DFT results

Compound, Space group, System, Theory, Theoretical Eg [eV]
Cu2ZnSnS4 (CZTS), "I-42m, tetragonal", "uniaxial ε_[100] = +2.25%, ε⊥ = 0", DFT (r2SCAN), 0.24